{"formula": "AgTcO4", "sg": "I41/a", "case": "(001) surface, 11.1 Å film", "xc": "HSE06", "calculated smallest direct gap [eV]": 2.315}